We ran r²SCAN+rVV10 on La3YO in Pm-3m and found that its free-carrier plasma frequency is 4.00 eV, its RMS Fermi velocity is 4.67 ×10⁵ m/s and its resistivity–mean free path product (ρλ) is 15.4 ×10⁻¹⁶ Ω m².